When HgMgSe2 in P-4m2, tetragonal (+1.2% biaxial strain in the (001) plane) is calculated with r2SCAN+SOC, the E_strain is 1.028 meV per atom and the average of the two in-plane principal stresses (tension taken as positive) is 0.502 GPa.
When rock-salt SnTe in Fm-3m (+2% uniaxial strain along [110]) is calculated with BLYP, the E_strain is 2.098 meV per atom and the uniaxial stress (+ tensile, − compressive) is 0.935 GPa.
We ran DFT-r2SCAN on KNa4CuO2Se in P4/mmm (+1.5% uniaxial strain along [001]) and found that its E_strain is 1.192 meV per atom and its uniaxial stress (+ tensile, − compressive) is 1.201 GPa.
We ran PET-OMAD-S (machine-learned potential) on Be3N2 in P63/mmc (+2.4% biaxial strain in the (0001) plane, other dimensions held) and found that its E_strain is 14.11 meV per atom and its average of the two in-plane principal stresses (tension taken as positive) is 13.10 GPa.
We ran DFT-r2SCAN on CdHg5S4Te2 in P3m1, trigonal (+3% uniaxial strain along [11-20]) and found that its E_strain is 2.906 meV per atom and its uniaxial stress (+ tensile, − compressive) is 1.119 GPa.
We ran BEEF-vdW on CuGa2LiSe4 in I-42m, tetragonal (+1% uniaxial strain along [100]) and found that its E_strain is 0.280 meV per atom and its uniaxial stress (+ tensile, − compressive) is 0.393 GPa.
We ran Stillinger-Weber (force field) on zinc-blende CdS in F-43m (-1% biaxial strain in the (110) plane) and found that its E_strain is 2.102 meV per atom and its average of the two in-plane principal stresses (tension taken as positive) is -1.371 GPa.
We ran DFT-r2SCAN on HgS6Te2Zn7 in P3m1, trigonal (+1% biaxial strain in the (0001) plane) and found that its E_strain is 1.770 meV per atom and its average of the two in-plane principal stresses (tension taken as positive) is 1.237 GPa.
When Ge4Se4SnTe in R3m, rhombohedral (+1.5% biaxial strain in the (0001) plane) is calculated with DFT (LDA), the E_strain is 3.388 meV per atom and the average of the two in-plane principal stresses (tension taken as positive) is 1.536 GPa.
When CdI2-type NiO2 (+1.5% uniaxial strain along [1-100], other dimensions held) is calculated with PET-MAD-S 1.6+D3(BJ) (machine-learned potential), the E_strain is 2.455 meV per atom and the uniaxial stress (+ tensile, − compressive) is 5.162 GPa.
We ran DFT-r2SCAN on Al2GaIn2N5 in R3m, rhombohedral (+1% uniaxial strain along [1-100]) and found that its E_strain is 0.893 meV per atom and its uniaxial stress (+ tensile, − compressive) is 2.280 GPa.
When KRbSnZn in P21/m, monoclinic (+2.4% biaxial strain in the (001) plane) is calculated with DFT-PBEsol, the E_strain is 1.769 meV per atom and the average of the two in-plane principal stresses (tension taken as positive) is 0.324 GPa.
When Hg5Se2Te3 in R3m, rhombohedral (+1.5% uniaxial strain along [1-100]) is calculated with Stillinger-Weber (force field), the E_strain is 0.971 meV per atom and the uniaxial stress (+ tensile, − compressive) is 0.666 GPa.
We ran SevenNet-l3i5 (machine-learned potential) on MnNi4Pt in Cmmm, orthorhombic (-1.5% uniaxial strain along [100]) and found that its E_strain is 1.106 meV per atom and its uniaxial stress (+ tensile, − compressive) is -1.924 GPa.
We ran Stillinger-Weber (force field) on CdHg2S3TeZn in Amm2, orthorhombic (+4.5% shear strain between [010] and [001]) and found that its E_strain is 5.343 meV per atom and its shear component of the stress tensor is 1.483 GPa.
We ran r2SCAN+rVV10 on Mg3V2O8 in Cmce (+0.5% biaxial strain in the (100) plane) and found that its E_strain is 0.443 meV per atom and its average of the two in-plane principal stresses (tension taken as positive) is 1.301 GPa.